r²SCAN run on amorphous oxide of Ga and Zn in the atomic ratio 2:1, Ga atom (bonded to 4 O; 3.04 Å from the defect) at interstitial H (charge -1; as H on metal; nearest metals Ga at 1.6 Å, Zn at 1.9 Å, Ga at 3.0 Å, Ga at 3.3 Å and Ga at 3.6 Å) (remark: not checked against measurements; a learned potential made the glass; usually not the lowest form at this charge; includes a lasting rearrangement of the glass; without the cell's charged background, about 0.2 eV higher per unit of positive charge; with the core hole its sign may differ) finished: initial-state Ga 1s binding-energy shift (relative to its element's mean in the defect-free film) = -0.25 eV, initial-state Ga 1s binding-energy shift (relative to the same atom without the defect) = 0.01 eV
r²SCAN run on amorphous oxide of Ga and Zn in the atomic ratio 5:1, Ga atom (bonded to 5 O; 3.57 Å from the defect) at an O vacancy holding one H (charge +1; as H on metal; the missing O was bonded to 3 Ga; nearest metals Ga at 1.8 Å, Ga at 1.8 Å, Ga at 2.0 Å, Zn at 2.9 Å and Ga at 3.0 Å) (remark: not checked against measurements; a learned potential made the glass; without the cell's charged background, about 0.2 eV higher per unit of positive charge; with the core hole its sign may differ) finished: initial-state Ga 1s binding-energy shift (relative to its element's mean in the defect-free film) = 0.01 eV, initial-state Ga 1s binding-energy shift (relative to the same atom without the defect) = 0.06 eV